r2SCAN+rVV10 run on triclinic AlGa3N6Y2 (P1) (remark: doubtful: it includes the strain energy of another functional's geometry) finished: formation energy referenced to the Cmc21 phases of YAl2N3 and YGa2N3 = 0.969 meV per atom
HSE06 run on monoclinic AlGaN3Y (Cc) (remark: doubtful: it includes the strain energy of another functional's geometry) finished: formation energy referenced to the Cmc21 phases of YAl2N3 and YGa2N3 = 0.756 meV per atom